Computed values

When Ga2Te3 (gallium(III) telluride) [Cc] is calculated with r2SCAN+rVV10, the calculated density is 5.56 g cm⁻³, the decomposition energy (negative if stable) is -4 meV/atom and the cohesive energy Ec is 3.10 eV per atom. As measured, Ga2Te3 (F-43m) has a cohesive energy of 3.04 eV per atom (heats of formation). As measured, Ga2Te3 (cubic, F-43m) has a density of 5.57 g/cm³ (298 K).
We ran r2SCAN+rVV10 on SrCu2Sb2 [P4/nmm] and found that its ΔHf is -0.51 eV per atom.
We ran HSE on Ho2Ti2O7 (holmium titanate) [Fd-3m] (remark: 4f levels left out) and found that its calculated minimum direct band gap is 4.49 eV.
We ran HSE on BaTiOF4 [Pbcm] and found that its calculated Eg is 5.19 eV.